DFT results

- fluorinated m-HfO2(-111) (18.3 F/nm²), recoil ejection of F from the surface, recoil of the topmost F atom (1 F-Hf bond to the surface) at 50° to the outward normal, random open azimuth, 1.31 nm² supercell at 0 K: r²SCAN molecular dynamics (remark: not checked against measurements) estimated outward kinetic energy of the ejected F atom after a recoil of 11.14 eV 0.20 eV, estimated outward kinetic energy of the ejected F atom after a recoil of 13.14 eV 0.89 eV, estimated outward kinetic energy of the ejected F atom after a recoil of 16.05 eV 2.04 eV